Computed values

TiPd4Au3 (C2/m), In substituting for Au (next to 4 Au and 8 Pd), 1 in 12 | DFT-r2SCAN | substitution energy -1.21 eV
(010) orthorhombic silver gallium sulfide surface, d$_{slab}$ = 11.9 Å | r²SCAN+D3(BJ)-ATM | E$_{vac}$ − E$_{VBM}$ 6.17 eV
PtNb$_2$S$_6$, ultrathin sheet | MS-B86bl | DOS near E$_F$ (about ±0.4 eV) 0.142 states/eV per atom
(101) Ta$_2$Al surface (I4/mcm), d$_{slab}$ = 13.9 Å | DFT-HSE06 | calculated band gap 0.00 eV; vs experimental value: bulk Ta2Al (P42/mnm): band gap 0 eV (metallic, no gap)
SrPd2Au4 (I4/mmm), (100) surface, 7.0 Å film | HISS (remark: doubtful: it includes the strain energy of another functional's geometry) | surface energy γ 0.94 J/m2
MoIr$_3$ (P6$_3$/mmc), substitutional Mn on the Ir site, substituted fraction x = 1/18 | r²SCAN+rVV10 | substitution energy 0.39 eV
PdAuNiSn$_2$ (P3m1) | DFT-PBEsol | DOS near E$_F$ (about ±0.4 eV) 0.378 states/eV per atom
Ta$_3$W$_2$Mo (P4/mmm) | DFT-PBEsol | lowest optical-branch frequency at the BZ center (negative for an imaginary mode) 70.08 cm⁻¹
(100) Pb$_3$SnSe$_4$ surface (I4/mmm), d$_{slab}$ = 9.1 Å | r²SCAN+rVV10 | calculated band gap 0.59 eV
Co$_3$GaAl$_2$ (P4/mmm), substitutional Hg on the Ga site, substituted fraction x = 1/4 | DFT-HSE06 | substitution energy 2.39 eV
IrNiSi (F$\bar{4}$3m) | DFT-r2SCAN | cell volume per atom 13.4 Å³ per atom
(110) KNa$_2$P surface (Fm$\bar{3}$m), d$_{slab}$ = 12.7 Å | DFT-r2SCAN | surface energy γ 0.48 J/m2
RbAlPH (P6$_3$mc), substitutional As on the P site, substituted fraction x = 1/18 | DFT-HSE06 | calculated largest energy gap near the Fermi level 2.921 eV | calculated E$_{LUMO}$ − E$_{HOMO}$ 2.921 eV
(100) BaMnIrAs$_2$ surface (I$\bar{4}$m2), d$_{slab}$ = 3.9 Å | DFT-HSE06 (remark: not the ground state; doubtful) | vacuum work function 3.94 eV
Sc$_2$AsSe (P4/mmm), neutral Ar interstitial defect, 32-atom supercell, referenced to the pure elements | DFT-HSE06 (remark: doubtful: it includes the strain energy of another functional's geometry) | E$_f$ 8.03 eV
NiAs-type titanium monoselenide, substitutional Cd on the Ti site, substituted fraction x = 1/18 | SOGGA11 | DOS near E$_F$ (about ±0.4 eV) 0.783 states/eV per atom
orthorhombic perovskite barium titanate, substitutional S on the O site (next to 2 Ti), substituted fraction x = 1/24 | DFT-HSE06 (remark: doubtful: the cells may differ in a second way, such as a distortion that only some of them made, so their differences needn't come from the stated change) | unit-cell parameter a 4.115 angstrom | cell length b 5.706 angstrom | cell length c 5.751 angstrom
ordered In$_{0.375}$Ga$_{0.625}$As (Fmm2), substitutional Sb on the As site (next to 4 Ga), substituted fraction x = 1/16 | DFT-r2SCAN | unit-cell parameter a 8.288 angstrom | cell length b 8.291 angstrom | cell length c 23.45 angstrom | average nearest-neighbor distance at the 4-coordinate dopant site 2.614 angstrom | change in average atomic volume 1.513 %
(010) Ba$_6$NO$_3$F$_2$ surface (C2/m), d$_{slab}$ = 5.9 Å | DFT-r2SCAN | DOS near E$_F$ (about ±0.2 eV) 0.339 states/eV per atom
(010) Ge$_3$Se$_2$Te surface (P2$_1$/m), d$_{slab}$ = 10.1 Å | WC (remark: doubtful: it includes the strain energy of another functional's geometry) | surface energy γ 0.37 J/m2
HfNbSnS6 (P312), sheet, 1 layer | WC | DOS near E$_F$ (about ±0.2 eV) 0.252 states/eV per atom
Ni$_3$Al$_8$ (C2/m), neutral Ni vacancy (next to 11 Al and 1 Ni), Al-rich limit, 33-atom supercell | DFT-PBEsol | E$_f$ 0.72 eV
Zr$_2$TiSiO$_8$ (Cmm2), substitutional Nb on the Zr site (site 1 of 2), substituted fraction x = 1/8 | DFT-PBEsol | calculated E$_{LUMO}$ − E$_{HOMO}$ 0.448 eV
MgV2O6 (C2/m), As substituting for O (2-fold site), 1 in 36 | DFT (LDA) (remark: doubtful: it includes the strain energy of another functional's geometry) | substitution energy 5.92 eV
ZrPtSi (P63mc), (10-10) surface, 7.3 Å film | PET-MAD-S 1.6 (machine-learned potential) | surface energy γ 2.18 J/m2
ordered PdTe$_{0.5}$Se$_{1.5}$ (Pc), neutral Pd vacancy (next to 4 Se and 2 Te), 24-atom supercell, referenced to the pure elements | DFT-PBEsol | E$_f$ 0.89 eV
ScZrPtPd, film, in (110) orientation,, ~9 Å thick, outermost Pd replaced by Ni | DFT (LDA) | DOS near E$_F$ (about ±0.2 eV) 0.815 states/eV per atom
Li2SnF6 (P321) | r²SCAN+D3(BJ) | formation energy from the elements -2.99 eV per atom
Mg$_8$AuAl$_2$ (Immm) | DFT-r2SCAN | unit-cell parameter a 4.805 angstrom | cell length b 6.578 angstrom | cell length c 14.29 angstrom
Ba$_2$Pd$_3$AuSn$_4$ (P$\bar{4}$m2) | DFT-r2SCAN | DOS near E$_F$ (about ±0.4 eV) 0.503 states/eV per atom
Na$_2$SO$_3$ (sodium sulfite) (P$\bar{3}$), neutral antisite Na on the S sublattice, 36-atom supercell, referenced to the pure elements | r²SCAN+rVV10 | E$_f$ 6.59 eV
ceria (CeO2) (Fm-3m) | DFT-HSE06 | calculated largest energy gap near the Fermi level 3.618 eV | calculated E$_{LUMO}$ − E$_{HOMO}$ 3.618 eV; vs experimental value: band gap 3.2 eV (approximate value)